Calculated properties

formula & symmetry & case & functional & remark & result \\
\hline
gas-phase reaction Si(CH3)3(NHSi(CH3)3) + cyclo[OSiH2OSiH2OSiH2] → Si(CH3)3(NHSiH2OSiH2OSiH2OSi(CH3)3) & - & second reactant: a molecular model of a siloxane ring of three Si; surface modeled: silica & transition-state theory with Eckart tunneling on PBE0-D3(BJ)//ωB97X-D3(BJ) & not checked against measurements & log10(k∞/cm³ molecule⁻¹ s⁻¹) at 100 °C -32.0; log10(k∞/cm³ molecule⁻¹ s⁻¹) at 200 °C -28.9; log10(k∞/cm³ molecule⁻¹ s⁻¹) at 300 °C -26.8; log10(k∞/cm³ molecule⁻¹ s⁻¹) at 400 °C -25.3 \\
Re adatom on free-standing 1H-MoS2 monolayer with a MoS_6 vacancy, one Mo removed with all six nearest S & - & - & rev-vdW-DF2 on r2SCAN+rVV10 geometries & the same calculation in r2SCAN+rVV10 missed its lab check; includes a lasting relaxation of the sheet; the empty opening is metastable & energy change from an adatom on the pristine sheet to the transition state for crossing the sheet -5.97 eV \\
gaseous Hf(hmds)(OMe)3 & - & hmds: bis(trimethylsilyl)amido & PBE0-D3(BJ) & - & electric dipole moment 1.10 D; energy of the highest occupied molecular orbital -6.72 eV; computed HOMO–LUMO gap 6.39 eV; ZPVE 925.9 kJ mol⁻¹; standard molar entropy at 298 K 792 J/(mol K); harmonic vibrational frequency of the most intense IR band 1226 cm⁻¹ \\
non-crystalline In–Ga–Zn oxide with [In]:[Ga]:[Zn] = 4:1:1 & - & O atom (of a hydroxyl; neighbours Zn at 2.08 Å (which has 4 O), In at 2.17 Å (5 O), In at 2.31 Å (5 O); H at 1.009 Å; 1.01 Å from the defect) at interstitial H (charge +1; as a hydroxyl; nearest metals Zn at 2.4 Å, In at 2.5 Å, In at 2.6 Å, In at 2.7 Å and In at 2.7 Å) & r²SCAN & such values missed their lab check; a learned potential made the glass & nuclear quadrupole coupling constant C_Q of ¹⁷O -3.45 MHz; asymmetry ηQ of the quadrupole coupling tensor 0.75 \\
CaCu2Ge2 & I4/mmm & averaged over orientations, single crystal with fully diffuse surfaces & r2SCAN + a Boltzmann size-effect model & not checked against measurements; its bulk resistivity comes from a calculation that missed its lab check & electrical resistivity as a 5 nm thin film at 295 K 22.3 μΩ cm; electrical resistivity as a 10 nm thin film at 295 K 16.5 μΩ cm; electrical resistivity as a 20 nm thin film at 295 K 13.3 μΩ cm; electrical resistivity as a 50 nm thin film at 295 K 11.4 μΩ cm \\
non-crystalline In–Ga–Zn oxide with [In]:[Ga]:[Zn] = 1:1:2 & - & Ga atom (bonded to 4 O; 3.43 Å from the defect) at interstitial H (charge -1; as H on metal; nearest metals Zn at 1.7 Å, Ga at 1.7 Å, Zn at 2.9 Å, Zn at 3.0 Å and In at 3.3 Å) & LAK on r2SCAN geometries & such values missed their lab check; a learned potential made the glass; usually not the lowest form at this charge; includes a lasting rearrangement of the glass & ⁷¹Ga NMR quadrupolar coupling parameter C_Q 13.4 MHz \\
the gas-phase dissociation SiH2(tBu)⁺ → SiH(tBu)⁺ + H & - & - & ωB97M-V//ωB97X-D3(BJ) & not checked against measurements & energy of dissociation at 0 K 3.82 eV \\
gas-phase dissociation AsMe2Ph → AsMe2 + Ph & - & - & PBE0-D3(BJ)//ωB97X-D3(BJ) & not checked against measurements & BDE at 0 K 3.13 eV \\
reaction Ti(N(CH3)2)2Cl2* + Si* → Ti(N(CH3)2)2Cl* + SiCl* on Si-terminated C54-TiSi2(111) & - & - & harmonic transition-state theory on r2SCAN+rVV10//rev-vdW-DF2 & the same calculation in rev-vdW-DF2 missed its lab check on barriers; the surface itself rearranges; the barrier may be too low, as DFT didn't follow the whole path & log10 k_fwd (s⁻¹ per site, unit coverages) at 200 °C 4.9; log10 k_fwd (s⁻¹ per site, unit coverages) at 300 °C 6.3; log10 k_fwd (s⁻¹ per site, unit coverages) at 400 °C 7.4 \\
a-InGaZnO4 cooled at a rate of 3 × 10¹² K/s & - & Ga atom (with a share of the trapped electrons; neighbours O at 1.86, 1.98 and 2.09 Å; nearest metal Zn at 2.53 Å; 1.61 Å from the defect) at an O vacancy (charge 0; the missing O was bonded to 2 Ga and 1 Zn; nearest metals Zn at 1.4 Å, Ga at 1.6 Å, Ga at 2.6 Å, Ga at 3.2 Å and Zn at 3.5 Å) & HSE06 ΔSCF on r2SCAN geometries & not checked against measurements; a learned potential made the glass & Ga 2p XPS binding energy shift vs. the mean over Ga atoms in the defect-free film -0.53 eV \\
methylated amorphous SiO2 with 2.8 × 10¹⁴ Si-CH3/cm² and 1.4 × 10¹⁴ OH/cm² (SiOCH model) & - & reaction C2H3O2* + H2 → AcOH + H* at a full inhibitor layer of acetic acid (bound by AcOH + OH* → C2H3O2* + H2O; 0.7 per nm²), A = 1.45 nm² per cell & optB88-vdW//r2SCAN+rVV10 & r2SCAN+rVV10 missed its lab check on layers' densities and losses; one patch of a glass that a learned potential made; the slab may have a lower form & Ea from the adsorbed state 1.53 eV; saddle-point energy relative to the isolated reactants 1.42 eV; reaction energy with the products still adsorbed, referenced to the separated reactants 0.51 eV; reaction energy between isolated reactants and isolated products 1.07 eV; byproduct desorption energy, E_des 0.56 eV \\
the aqueous reaction H2O + Si(GeH3)3(SiH2OH) → SiH2(OH)2 + SiH(GeH3)3 & - & undissociated molecules at 1 mol/L in pure water, no explicit solvent & LC-ωPBE-D3(BJ)/SMD//B3LYP-D4 & checked against only a few measurements & ΔrG(25 °C) -87.2 kJ mol⁻¹ \\
Al7BN8 & Cm & interstitial P, an ordered alloy & r2SCAN with HSE06 band edges & a lower state may be missing; the host's gap may be too narrow & trap level Et − Ev (0/+) 3.02 eV; trap depth Ec − Et (0/+) 2.07 eV; trap level Et − Ev (−/0) 3.32 eV; trap depth Ec − Et (−/0) 1.76 eV; trap level Et − Ev (3−/−) 4.20 eV; trap depth Ec − Et (3−/−) 0.88 eV \\
a-Al2O3 with an OH site density of 7.2 sites/nm² & - & reaction [C6H5S]* + MoCl5 → Cl* + [C6H5S]MoCl4 at a full inhibitor layer of benzenethiol (bound by PhSH + OH* → C6H5S* + H2O; 2.7 per nm²), less one molecule per cell,, cell footprint 1.11 nm², gas pressure set to 10 Pa & transition-state theory on rev-vdW-DF2//r2SCAN+rVV10 & not checked against measurements; an unconfirmed saddle; one patch of a glass that a learned potential made; the slab has a lower form; with estimated vibrations & Arrhenius Ea of the reaction from the adsorbed state at 400 °C 0.67 eV; lg(k/s⁻¹) for the reaction starting from the adsorbed state, 400 °C 8.2; log10 kr (reverse reaction, kr in s⁻¹) at 400 °C 8.9; log10 of the reaction probability at 400 °C -0.6 \\
CHNH2* decomposition to NH2* + CH* on an Ni-terminated δ-Ni2Si(100) slab with axes labelled so that b < a < c & - & - & harmonic transition-state theory on optB88-vdW//rev-vdW-DF2 & the same calculation in rev-vdW-DF2 missed its lab check on barriers & lg(k_fwd/s⁻¹) at 200 °C -0.5; lg(k_fwd/s⁻¹) at 300 °C 1.9; lg(k_fwd/s⁻¹) at 400 °C 3.7; log10 of the reverse rate constant in s⁻¹ at 300 °C, per site at unit coverages -1.4 \\
ethylenediamine-mediated aqueous Si–N bond hydrolysis in the Si(NHSiH3)2F-NHSiH3 cluster model of SiN_x & - & 3 extra explicit H2O, [etchant] = 1 M, associative pathway & PBE0-D3(BJ)/SMD//B3LYP-D4 & this method missed its lab check; in ωB97M-V/SMD it lies below a neighboring minimum, so is no barrier from that side & relative Gibbs energy of TS2 (hydrogen transfer, 25 °C, separated reactants as zero) 26.3 kJ mol⁻¹ \\
bare Pt(111) & - & one impact of a neutral 4 eV Xe atom, incident at 45° from the normal, on a line that passes 0.92 Å from Pt at the top and 1.05 Å from Pt at the top, slab at 0 K, at the moment of the greatest force on the projectile & r2SCAN molecular dynamics & one trajectory, not a mean & F_net on the projectile 8.4 eV/Å; projectile–nearest Pt distance 2.24 Å; height of the topmost host atom minus that of the projectile -2.06 Å; kinetic energy (KE) of the impinging particle 1.50 eV \\
ion-pair process e⁻ + InH2(NH3) → [InH2]⁻ + [NH3]⁺ + e⁻ (gas phase) & - & - & r2SCAN-D4//ωB97X-D3(BJ) & not checked against measurements & thermodynamic threshold energy at 0 K 9.25 eV \\
gas-phase dissociative ionization e⁻ + AlBr3(SMe2) → AlBr2(SMe2)⁺ + Br + 2 e⁻ & - & - & r2SCAN-D4//ωB97X-D3(BJ) & not checked against measurements & thermodynamic threshold energy at 0 K 10.45 eV \\
hexagonal Si & P63/mmc, hexagonal & I1 stacking fault on (0001), image separation of 48 Å & HSE06 on r2SCAN geometries & - & computed bandgap of the fault-free crystal 0.970 eV \\
adsorbate-free Ru(0001) surface & - & ordered monolayer of the carboxylic acid C5H10O2 (R-COOH → RCOO* + ½ H2, R = butyl), coverage 3.97 molecules nm⁻², 1 per surface cell & rev-vdW-DF2 & - & tail gauche bond count 0 per cell; avg. no. of bonds to substrate 2 per molecule; mean d(O_mol–Ru_surf) 2.10 Å \\
Mo(110) (clean surface) & - & MoCl5 adsorbed on a full inhibitor layer of methanesulfonic acid (bound by MeSO3H → CH3SO3* + ½ H2; 5.9 per nm²), A = 1.54 nm² per cell & transition-state theory on rev-vdW-DF2//r2SCAN+rVV10 & not checked against measurements; each molecule is taken to wait as the bound ion; the adsorbed precursor is ionized, so this holds only at about one per cell; with estimated vibrations & Arrhenius parameter Ea of molecular desorption at 400 °C 1.04 eV; log10[k_des,mol (s⁻¹)] at 250 °C 6.8; log10[k_des,mol (s⁻¹)] at 400 °C 9.1; log10[k_des,mol (s⁻¹)] at 550 °C 10.5 \\
gaseous IrCp & - & name: (cyclopentadienyl)iridium & binary-encounter-Bethe (BEB) theory on Hartree-Fock orbitals with an ωB97M-V threshold & not checked against measurements; Hartree-Fock's electronic state may differ from DFT's & Maxwellian electron-impact ionization rate coefficient at Te = 2 eV 1.4e-15 m³/s; Maxwellian electron-impact ionization rate coefficient at Te = 3 eV 7.4e-15 m³/s; Maxwellian electron-impact ionization rate coefficient at Te = 5 eV 3.4e-14 m³/s; Maxwellian electron-impact ionization rate coefficient at Te = 10 eV 1.4e-13 m³/s \\
stack of MoS2, MoS2 and WS2 (bottom to top) in AbA BcB CaC stacking & - & sites labeled bottom to top, uppercase for anions and lowercase for cations, strained to the same lattice parameter & LDA & not checked against measurements & van der Waals gap between the facing atomic planes of layers 1 and 2 from the bottom 2.890 Å; van der Waals gap between the facing atomic planes of layers 2 and 3 from the bottom 2.923 Å \\